Simulation summary

Task: estimate the BLYP result for BeAl2O4 (Pnma).
Answer: total (electronic + ionic) dielectric constant 10.0
Experimentally, it has a static permittivity of 8.93 (chrysoberyl).

Task: estimate the LDA result for Na2 O7 W2 (Cmce).
Answer: total (electronic + ionic) dielectric constant 8.7
As measured, it has a static permittivity of 8.1 (ceramic, microwave frequency).

Task: estimate the HSE06 result for 3C-SiC (F-43m).
Answer: total (electronic + ionic) dielectric constant 9.6
Experiment gives it a static permittivity of 9.72 (cubic, 298 K, infrared).

Q: What does PBE+D3 give for Ba1 O9 Ti4 (Pmmn)?
A: The total (electronic + ionic) dielectric constant is 55.4.
In experiments on Ba1 O9 Ti4 (Pmmn), the static permittivity is 37.2 (ceramic, microwave frequency, with about 4 wt% crystalline sintering additive).